{"compound": "a-InGaZnO4 model prepared by cooling at 3 K/ps", "system": "In atom (bonded to 6 O; to 7 O without the defect; 2.24 Å from the defect) at an O vacancy (charge +2; the missing O was bonded to 3 In and 1 Zn; nearest metals In at 2.2 Å, In at 2.3 Å, In at 2.6 Å, Zn at 2.7 Å and Ga at 3.1 Å)", "method": "HSE06 on r2SCAN geometries", "remark": "such values missed their lab check, which had only other elements; a learned potential made the glass", "quadrupole coupling C_Q of ¹¹⁵In [MHz]": 157}